| Formula | Space group | Method | Energy of formation [eV/atom] |
|---|---|---|---|
| Zn₆SeTe₅ | Pmm2 | r²SCAN+rVV10 | -0.57 |